Simulation summary

compound	case	method	remark	energy barrier to polarisation reversal, ΔEb [meV per formula unit]
polar orthorhombic (Pca21) Hf0.5Zr0.5O2 with N on 3.12% of the anion sites and compensating vacancies on 1.56% of the O sites	(111) layer under equibiaxial strain of -2%, one Hf16Zr16O61N2 special quasi-random cell, domain-wall-free polarization reversal through the tetragonal phase	HSE06 on r²SCAN+rVV10 geometries	not checked against measurements; the tetragonal structure is distorted	40.4